Crystal; Case; Theory; Remark; net Bader charge of the reacting Co atom at the TS [e]; net Bader charge of the reacting C atom at the TS [e]; net Bader charge of the reacting H atom at the TS [e]
clean (0001) facet of Co; "reaction CoCp2 → C10H9Co* + H* (by C-H scission; CoCp2 = bis(cyclopentadienyl)cobalt) at a full inhibitor layer of bis(dimethylamino)dimethylsilane (bound by SiMe2(NMe2)2 → SiC6H17N2* + ½ H2; 0.7 per nm²), 1.47 nm² cell"; r2SCAN+rVV10; its electronic state is in doubt; 0.02; -0.23; -0.04